* chalcopyrite MgSiN2 (space group I-42d), -2.25% uniaxial strain along [110]: DFT-PBE strain-induced change in total energy 3.549 meV per atom, uniaxial stress (+ tensile, − compressive) -4.673 GPa
* monoclinic Ge₃Si₅ (space group No. 6), under uniaxial strain of -2.4% in the [100] direction: Tersoff (force field) strain-induced change in total energy 5.499 meV per atom, uniaxial stress (+ tensile, − compressive) -3.429 GPa